At the LAK on r2SCAN geometries level, an O atom (bonded to 3 In and 1 Zn; 3.52 Å from the defect) at interstitial H (charge -1; as a hydroxyl; nearest metals In at 2.3 Å, Zn at 2.5 Å, In at 2.5 Å, In at 2.7 Å and Zn at 3.0 Å) in a-In–Ga–Zn–O with cation ratio In:Ga:Zn = 5:1:3 (remark: such values missed their lab check; a learned potential made the glass; metals trap two of the electrons, and in HSE06 such forms are almost never as stable as charge +1; includes a lasting rearrangement of the glass) shows a ¹⁷O quadrupole coupling C_Q (eQV_zz/h) of -2.33 MHz.

According to r2SCAN with semicore states, a Zn atom (bonded to 5 O at 1.97 to 2.26 Å) in a-In–Ga–Zn–O with cation ratio In:Ga:Zn = 1:1:2 (undefected host, quenched structure no. 8) (remark: such values missed their lab check; a learned potential made the glass) has a ⁶⁷Zn quadrupole coupling C_Q (eQV_zz/h) of 28.6 MHz.

According to BEEF-vdW on rev-vdW-DF2 geometries, an ordered monolayer of the thiol C10H5F17S (R-SH → RS* + H*, R = 1H,1H,2H,2H-perfluorodecyl, H* on a surface anion) on bare GeO2(110) in the rutile structure (molecules packed at 2.8 per nm², 1 to a cell) (remark: not checked against measurements; sensitive to the slab's thickness) has a SAM formation energy per molecule vs the unfunctionalized surface and gas-phase precursor (negative if exothermic) of -2.03 eV.

At the r2SCAN+rVV10 level, isolated Co_ad on Ru(0001) with a 1/4 ML O adlayer (remark: functionals disagree on its spin; the slab's magnetism may be an artefact; the added element's arrangement is assumed) shows a shortest distance to an Ru atom at the transition state of the lowest-barrier hop of 2.41 Å, a Δz from the clean surface's topmost atom, at the saddle point of the hop with the lowest activation energy of 0.88 Å, a q_Bader(TS), lowest-barrier hop of 0.37 e and an adatom local spin magnetic moment, magnitude, by Hirshfeld analysis at the saddle of the minimum-barrier hop of 2.18 μB.

According to HSE06-D3(BJ)//r2SCAN+rVV10, the reaction TaCl5 → TaCl4* + Cl* (dissociative adsorption) on clean m-HfO2(-111) (calculated in a cell of 1.31 square nanometers) has a calculated HOMO–LUMO gap of the thin slab before reaction (including surface states) of 5.62 eV, an E_HOMO − E_vac of the slab before the reaction step of -7.55 eV, a slab LUMO energy relative to vacuum before the reaction step of -1.94 eV, a calculated E_gap (thin slab, incl. surface states, TS) of 3.43 eV and a calculated band gap Eg of the thin slab with its surface states in the product-adsorbed configuration of 3.67 eV.

At the HSE06 ΔSCF on r2SCAN+rVV10 geometries level, a C atom (in a molecule with no bond to the surface; bonded to O and 3 C) of intact adsorbed tBuOH on (101)-oriented α-cristobalite SiO2 with a single-silanol surface concentration of 4.9 × 10¹⁴ cm⁻² (surface coverage 0.61 nm⁻²) (remark: not checked against measurements) shows a core-level C 1s binding-energy shift (relative to C bonded to O and 3 C in gaseous tBuOH) of 0.28 eV.

At the HSE06 on r2SCAN geometries level, an O atom (bonded to 1 Ga and 2 Zn; 2.96 Å from the defect) at interstitial H (charge -1; as a hydroxyl; nearest metals Zn at 2.5 Å, Zn at 2.6 Å, Ga at 2.7 Å, Zn at 2.7 Å and Ga at 2.7 Å) in amorphous Ga-Zn oxide (Ga:Zn = 1:2) (remark: such values missed their lab check; a learned potential made the glass; metals trap two of the electrons, and in HSE06 such forms are almost never as stable as charge +1; includes a lasting rearrangement of the glass) shows a ¹⁷O quadrupole coupling C_Q (eQV_zz/h) of -3.95 MHz.

At the HSE level, N substituting for O near the a-SiO2/a-InGaZnO4 interface (d = 2.5 Å from interface 1 into a-InGaZnO4, first shell 1 Ga / 1 In / 1 Zn) (remark: one site in one model; a nearby site is lower; a lower state of another sort isn't counted; includes a wider rearrangement of the stack; not converged with the cell's size; this method missed its lab check) shows a defect effective U parameter centered on charge state +2 of 1.13 eV.